NbVC2 (R-3m, rhombohedral) by r2SCAN -> atomic volume 10 Å³/atom